a 6-layer stack of WS2 in AbA CaC AbA BcB AbA BcB stacking, sites lettered from the bottom, anions in capitals | rev-vdW-DF2 (remark: not checked against measurements) | site-averaged electrostatic potential difference φ_2 − φ_1 (layers indexed bottom to top) 68.4 mV | site-averaged electrostatic potential difference φ_3 − φ_2 (layers indexed bottom to top) -60.6 mV | site-averaged electrostatic potential difference φ_4 − φ_3 (layers indexed bottom to top) -60.3 mV | site-averaged electrostatic potential difference φ_5 − φ_4 (layers indexed bottom to top) 59.8 mV | site-averaged electrostatic potential difference φ_6 − φ_5 (layers indexed bottom to top) -68.4 mV
a 3-layer stack of α-In2Se3 (fourfold side down) in AbBcA CaAbC BcCaB stacking, sites lettered from the bottom, anions in capitals | optB86b-vdW (remark: not checked against measurements; rough, as the gap is nearly or fully closed) | site-averaged electrostatic potential difference φ_2 − φ_1 (layers indexed bottom to top) -656.3 mV | site-averaged electrostatic potential difference φ_3 − φ_2 (layers indexed bottom to top) -609.6 mV
few-layer MoSe2 (N = 5) with AbA BcB CaC BcB AbA stacking, sites labeled bottom to top, uppercase for anions and lowercase for cations | optB86b-vdW (remark: not checked against measurements) | site-averaged electrostatic potential difference φ_2 − φ_1 (layers indexed bottom to top) -42.0 mV | site-averaged electrostatic potential difference φ_3 − φ_2 (layers indexed bottom to top) -49.7 mV | site-averaged electrostatic potential difference φ_4 − φ_3 (layers indexed bottom to top) 49.7 mV | site-averaged electrostatic potential difference φ_5 − φ_4 (layers indexed bottom to top) 42.0 mV
6-layer stack of BN in Ab Bc Ca Ab Ca Bc stacking, sites labeled bottom to top, uppercase for anions and lowercase for cations | rev-vdW-DF2 (remark: not checked against measurements) | site-averaged electrostatic potential difference φ_2 − φ_1 (layers indexed bottom to top) 163.0 mV | site-averaged electrostatic potential difference φ_3 − φ_2 (layers indexed bottom to top) 143.3 mV | site-averaged electrostatic potential difference φ_4 − φ_3 (layers indexed bottom to top) 136.0 mV | site-averaged electrostatic potential difference φ_5 − φ_4 (layers indexed bottom to top) -137.3 mV | site-averaged electrostatic potential difference φ_6 − φ_5 (layers indexed bottom to top) -163.1 mV